First-principles data

crystal & space group & theory & result \\
\hline
CaScIn & Pnma & r2SCAN meta-GGA & real relative permittivity (n² − k²) at 633 nm -3.4; imaginary part of the relative permittivity at 633 nm 20 \\
tetragonal Ti5In4 & I4/mmm & r2SCAN meta-GGA & C11 118 GPa; C12 88.8 GPa; C13 84.8 GPa; C33 123 GPa; C44 65.0 GPa; C66 89.7 GPa \\
monoclinic Tl3Y2NpS6 & C2/m & HSE06 hybrid DFT & calculated smallest direct gap 2.36 eV \\
monoclinic Hf2TiNi2Pd2As4 & Pm & r2SCAN meta-GGA & formation enthalpy -0.8 eV per atom \\